oxygen vacancy (V_O) close to the interface between amorphous Al2O3 and amorphous InGa3Zn2O8, 2.8 Å into the amorphous InGa3Zn2O8 from interface 2, at a site bonded to 3 Ga + 1 Zn | HSE06 (remark: one site in one model; a metastable level; the glass itself may hold the carrier; this method missed its lab check) | (+1/0) charge transition level above the VBM of amorphous InGa3Zn2O8: 2.41 eV | E_CBM(a-InGa3Zn2O8) − ε(+1/0): 0.45 eV | (+1/0) charge transition level above the VBM of amorphous Al2O3: 2.02 eV | E_CBM(a-Al2O3) − ε(+1/0): 3.42 eV
oxygen vacancy (V_O) close to the interface between amorphous HfO2 and amorphous InGa3Zn2O8, 0.7 Å into the amorphous InGa3Zn2O8 from interface 1, at a site bonded to 1 Ga + 1 Hf + 1 Zn | r²SCAN (remark: one site in one model; one charge is only metastable; the glass itself may hold the carrier; a nearby site is lower; a lower state of another sort isn't counted; not converged with the cell's size; a lower structure may be missing; the same calculation in HSE06 missed its lab check) | (+2/0) charge transition level above the VBM of amorphous InGa3Zn2O8: 2.12 eV